{"formula": "tetragonal Ga9SnBi2", "sg": "P4/mmm, No. 123", "xc": "PET-OMat-S (machine-learned potential)", "remark": "doubtful: it relaxed to a cell whose proportions differ from the given one's by over 8%", "single-crystal elastic constant C44 [GPa]": 4.87, "Poisson's ratio (Hill)": 0.460}